First-principles data

According to r²SCAN+rVV10, a substrate-free ZrO₂ film with a thickness of 8 cation layers, cut parallel to the (011) plane of the polar Pca21 crystal (polar axis along c, each face with 1 × (2 N substituted for 3 O) per 38 Å² surface cell) (remark: not checked against measurements; includes the effect of the field from its faces' net charge; it may have no barrier to the lower form; only metastable) has an excess stress per face along the cell's 5.27 Å edge (positive if tensile) of -0.95 N/m, an excess stress per face perpendicular to the cell's 5.27 Å edge (positive if tensile) of 3.79 N/m and a magnitude of the shear excess stress per face along the cell's 5.27 Å edge of 0.48 N/m.